Computed values

La2B3C in Imm2 / PBEsol / lowest Γ-point phonon frequency excluding acoustic modes (imaginary reported as negative) 98.26 cm⁻¹
NOClF4 in I4cm, 3 GPa / r²SCAN+D3(BJ) / lowest Γ-point phonon frequency excluding acoustic modes (imaginary reported as negative) 70.65 cm⁻¹
LiRbO2 in P63/mmc / LDA / lowest Γ-point phonon frequency excluding acoustic modes (imaginary reported as negative) -136.6 cm⁻¹ / one-third of the trace of the high-frequency dielectric tensor 3.104 / direction-averaged n(0) 1.762 / birefringence (ne − no) 0.198
Mo4VNb3 in P4/mmm / PET-OMat-S (machine-learned potential) / lowest Γ-point phonon frequency excluding acoustic modes (imaginary reported as negative) 51.57 cm⁻¹
Sn4GeSeTe4 in R3m / r2SCAN / lowest Γ-point phonon frequency excluding acoustic modes (imaginary reported as negative) 27.31 cm⁻¹
NbFr2OF5 in I4mm, ε_[100] = -1.5%, uniaxial / PBEsol / lowest Γ-point phonon frequency excluding acoustic modes (imaginary reported as negative) 15.72 cm⁻¹ / one-third of the trace of the high-frequency dielectric tensor 2.358 / direction-averaged n(0) 1.536
WOF3 in Cmcm, +2.4% (100) biaxial strain, out-of-plane dimension fixed / r²SCAN+rVV10 / lowest Γ-point phonon frequency excluding acoustic modes (imaginary reported as negative) 102.6 cm⁻¹
Sr3Ca3SnS8 in R-3m, -3% uniaxial strain along [11-20] / r2SCAN / lowest Γ-point phonon frequency excluding acoustic modes (imaginary reported as negative) 70.48 cm⁻¹ / one-third of the trace of the high-frequency dielectric tensor 4.551 / direction-averaged n(0) 2.133
Rb2KTeF in P4/mmm / SevenNet-l3i5 (machine-learned potential) / lowest Γ-point phonon frequency excluding acoustic modes (imaginary reported as negative) 33.87 cm⁻¹
Al4BAs3P2 in R3m / PET-OMat-S (machine-learned potential) / lowest Γ-point phonon frequency excluding acoustic modes (imaginary reported as negative) 59.79 cm⁻¹
YInSe3 in P21/m / PET-OMAD-S (machine-learned potential) / lowest Γ-point phonon frequency excluding acoustic modes (imaginary reported as negative) 13.69 cm⁻¹
Zn2CdTe3 in Cc, -0.75% isotropic strain within the (001) plane / r2SCAN / lowest Γ-point phonon frequency excluding acoustic modes (imaginary reported as negative) 36.65 cm⁻¹ / one-third of the trace of the high-frequency dielectric tensor 7.768 / direction-averaged n(0) 2.787
Cd5S2Te3 in I-4m2 / r2SCAN / lowest Γ-point phonon frequency excluding acoustic modes (imaginary reported as negative) 29.57 cm⁻¹
NiPtF6 in R-3, -1.5% biaxial strain in the (10-10) plane / SevenNet-0 (machine-learned potential) / lowest Γ-point phonon frequency excluding acoustic modes (imaginary reported as negative) 131.6 cm⁻¹
RhIrSrSe6 in P312 / r2SCAN / lowest Γ-point phonon frequency excluding acoustic modes (imaginary reported as negative) -39.54 cm⁻¹
SnSi5 in I-4m2 / PBEsol / lowest Γ-point phonon frequency excluding acoustic modes (imaginary reported as negative) 80.64 cm⁻¹
InCuTi in P63/mmc / r2SCAN / lowest Γ-point phonon frequency excluding acoustic modes (imaginary reported as negative) 77.42 cm⁻¹
CuTi2C in P63/mmc / PBEsol / lowest Γ-point phonon frequency excluding acoustic modes (imaginary reported as negative) 27.24 cm⁻¹
PbGe2Te3 in Cm / rev-vdW-DF2 / lowest Γ-point phonon frequency excluding acoustic modes (imaginary reported as negative) 46.42 cm⁻¹
Zn3Cd2S3Te2 in R3m / Stillinger-Weber (force field) / lowest Γ-point phonon frequency excluding acoustic modes (imaginary reported as negative) 39.28 cm⁻¹
Sc2LaF3At6 in Cm / rVV10 / lowest Γ-point phonon frequency excluding acoustic modes (imaginary reported as negative) 44.20 cm⁻¹
B2AsSb in R3m, -3% uniaxial strain along [1-100] / r2SCAN / lowest Γ-point phonon frequency excluding acoustic modes (imaginary reported as negative) 115.2 cm⁻¹ / lattice thermal conductivity (κxx + κyy + κzz)/3 at room temperature 317.9 W m-1 K-1 / κph(300 K) perpendicular to the c axis 374.0 W m-1 K-1 / c-axis phonon thermal conductivity κph at room temperature 205.6 W m-1 K-1 / mean phonon thermal conductivity κph at room temperature, excluding phonon-isotope scattering 411.1 W m-1 K-1
fct PtFe, ε_[100] = +1%, uniaxial / HSE06 / lowest Γ-point phonon frequency excluding acoustic modes (imaginary reported as negative) 163.4 cm⁻¹
TiGeP2O in Cc / PBEsol / lowest Γ-point phonon frequency excluding acoustic modes (imaginary reported as negative) 67.16 cm⁻¹
L12 GaFe3, +2% isotropic strain within the (001) plane / LDA / lowest Γ-point phonon frequency excluding acoustic modes (imaginary reported as negative) 180.6 cm⁻¹
ZnCd6Te7 in R3m / r2SCAN / lowest Γ-point phonon frequency excluding acoustic modes (imaginary reported as negative) 16.88 cm⁻¹ / lattice thermal conductivity (κxx + κyy + κzz)/3 at room temperature 3.911 W m-1 K-1 / κph(300 K) perpendicular to the c axis 3.891 W m-1 K-1 / c-axis phonon thermal conductivity κph at room temperature 3.952 W m-1 K-1 / mean phonon thermal conductivity κph at room temperature, excluding phonon-isotope scattering 3.966 W m-1 K-1
MgTi2Cr in P4/mmm, on the lattice of MgTi2Mo / HISS / lowest Γ-point phonon frequency excluding acoustic modes (imaginary reported as negative) 123.9 cm⁻¹
TaVWRu in P4mm / r2SCAN / lowest Γ-point phonon frequency excluding acoustic modes (imaginary reported as negative) 126.5 cm⁻¹
Cd2OTe in Pnma / PBEsol / lowest Γ-point phonon frequency excluding acoustic modes (imaginary reported as negative) 12.84 cm⁻¹
Ge4SSeTe2 in R3m / PBEsol (remark: doubtful: it relaxed to a cell whose proportions differ from the given one's by over 8%) / lowest Γ-point phonon frequency excluding acoustic modes (imaginary reported as negative) -97.14 cm⁻¹
Ni4W in I4/m / PET-OMat-S (machine-learned potential) / lowest Γ-point phonon frequency excluding acoustic modes (imaginary reported as negative) 169.4 cm⁻¹
A15 PtV3 in Pm-3n, ε_[110] = +1.5%, uniaxial / PBEsol / lowest Γ-point phonon frequency excluding acoustic modes (imaginary reported as negative) 87.31 cm⁻¹